DFT results

compound & system & functional & remark & base-10 logarithm of the equilibrium fractional coverage of the intact adsorbate at 250 °C, without reactions \\
\hline
a-SiO$_{2}$ (4.1 OH/nm²) & tricarbonyl(trimethylenemethane)ruthenium adsorbed on a full inhibitor layer of 2,2,6,6-tetramethyl-3,5-heptanedione (enol) (bound by Hthd + OH* → C11H19O2* + H2O; 1.4 per nm²), less one molecule per cell,, 1.45 nm² supercell, gas pressure 10 Pa & transition-state theory on r2SCAN+rVV10 & not checked against measurements; one patch of a glass that a learned potential made; the slab has a lower form; with estimated vibrations & -6.6 \\